Simulation summary

At the HSE03 level, Sn substituting for As (9-fold site) in CaRh6As4 (P-6m2) (1 in 12) shows an electronic DOS in a window of about ±0.4 eV centered on the Fermi energy of 0.383 states/eV per atom.
According to r2SCAN, Ni substituting for Zn in TaZn2Al5 (C2/m) (25% Ni) has an electronic DOS in a window of about ±0.4 eV centered on the Fermi energy of 0.332 states/eV per atom.
According to r2SCAN, a neutral Si vacancy in Mg2Ir2Si (P4/mbm) (40-atom cell) has an electronic DOS in a window of about ±0.4 eV centered on the Fermi energy of 0.287 states/eV per atom.
According to HSE06, Zn substituting for Ni (site 2 of 2) in TiNi4Al5 (P4/mmm) (1 in 16) has an electronic DOS in a window of about ±0.4 eV centered on the Fermi energy of 0.332 states/eV per atom.
According to HISS, Ti<sub>4</sub>NbMo<sub>3</sub>C<sub>4</sub> (R3m) has an electronic DOS in a window of about ±0.4 eV centered on the Fermi energy of 0.558 states/eV per atom.
According to HSE06, La incorporated on the Y sublattice (La<sub>Y</sub>) (next to 6 Zn) in YZnSn (P6<sub>3</sub>/mmc) (1 out of 12) has an electronic DOS in a window of about ±0.4 eV centered on the Fermi energy of 0.151 states/eV per atom.
According to HSE06, La6In2O (Fm-3m) has an electronic DOS in a window of about ±0.4 eV centered on the Fermi energy of 0.752 states/eV per atom.
According to OFR2, a neutral Y-on-Pd antisite (Y<sub>Pd</sub>) (13-fold site) in CaYPd<sub>8</sub>B<sub>2</sub> (P-31m) (36-atom simulation cell) has an electronic DOS in a window of about ±0.4 eV centered on the Fermi energy of 0.362 states/eV per atom.
At the r2SCAN level, Sr2Pt3AgSn4 (P-4m2) shows an electronic DOS in a window of about ±0.4 eV centered on the Fermi energy of 0.422 states/eV per atom.
At the PBEsol+SOC level, Ni<sub>2</sub>Se<sub>3</sub> (R-3) shows an electronic DOS in a window of about ±0.4 eV centered on the Fermi energy of 0.582 states/eV per atom.
According to HSE06, a neutral Au-on-Sc antisite (Au<sub>Sc</sub>) (site 3 of 3) in Sc<sub>5</sub>Co<sub>2</sub>Au (Fmmm) (32-atom simulation cell) has an electronic DOS in a window of about ±0.4 eV centered on the Fermi energy of 0.599 states/eV per atom.
At the MVS level, SrGaP<sub>2</sub>O<sub>8</sub> (C2/m) shows an electronic DOS in a window of about ±0.4 eV centered on the Fermi energy of 0.636 states/eV per atom.
According to r2SCAN+SOC, Y<sub>6</sub>GeTe<sub>3</sub>Se<sub>2</sub> (C2/m) has an electronic DOS in a window of about ±0.4 eV centered on the Fermi energy of 0.394 states/eV per atom.
At the HSE06 level, a neutral Y-on-Pd antisite (Y<sub>Pd</sub>) in YPd<sub>2</sub>Al (P6<sub>3</sub>/mmc) (32-atom simulation cell) shows an electronic DOS in a window of about ±0.4 eV centered on the Fermi energy of 0.461 states/eV per atom.
According to HSE06, the neutral O self-interstitial (O<sub>i</sub>) in Ti<sub>5</sub>O (C2/c) (36-atom simulation cell) has an electronic DOS in a window of about ±0.4 eV centered on the Fermi energy of 0.458 states/eV per atom.
According to TASK, Sc<sub>2</sub>NiAl<sub>8</sub> (P4/mmm) has an electronic DOS in a window of about ±0.4 eV centered on the Fermi energy of 0.270 states/eV per atom.
According to r2SCAN, a neutral Mo-on-As antisite (Mo<sub>As</sub>) (site 1 of 2) in Rb<sub>2</sub>Mo<sub>3</sub>As<sub>3</sub> (P-6m2) (32-atom simulation cell) has an electronic DOS in a window of about ±0.4 eV centered on the Fermi energy of 0.418 states/eV per atom.
According to r2SCAN+D3(BJ), Ti substituting for Bi (site 2 of 2) in CuBi4Te7 (P-3m1) (1 in 12) has an electronic DOS in a window of about ±0.4 eV centered on the Fermi energy of 0.492 states/eV per atom.
According to HSE06, a neutral Ir vacancy in NbIrNi4 (F-43m) (24-atom cell) has an electronic DOS in a window of about ±0.4 eV centered on the Fermi energy of 0.614 states/eV per atom.
According to optB86b-vdW, Hf<sub>4</sub>Nb<sub>2</sub>C<sub>3</sub>N<sub>3</sub> (P2/m) has an electronic DOS in a window of about ±0.4 eV centered on the Fermi energy of 0.280 states/eV per atom.
According to r2SCAN, P incorporated on the Te sublattice (P<sub>Te</sub>) in Sn<sub>2</sub>AsTe (R-3m) (1 out of 7) has an electronic DOS in a window of about ±0.4 eV centered on the Fermi energy of 0.442 states/eV per atom.
According to BEEF-vdW, TaCo<sub>8</sub> (I4/mmm) has an electronic DOS in a window of about ±0.4 eV centered on the Fermi energy of 1.145 states/eV per atom, a spin polarisation near the Fermi level of -64.78 % and a maximum local spin moment of 1.429 μ_B.
At the LDA level, Ga incorporated on the Zn sublattice (Ga<sub>Zn</sub>) in MgZnSn (Cmc2<sub>1</sub>) (1 out of 8) shows an electronic DOS in a window of about ±0.4 eV centered on the Fermi energy of 0.300 states/eV per atom.
According to PBEsol, Hf incorporated on the U sublattice (Hf<sub>U</sub>) in U<sub>3</sub>As<sub>4</sub> (I-43d) (1 out of 12) has an electronic DOS in a window of about ±0.4 eV centered on the Fermi energy of 1.951 states/eV per atom, a spin polarisation near the Fermi level of 73.94 %, a total spin magnetic moment of the cell of 21.62 μ_B and a maximum local spin moment of 1.738 μ_B.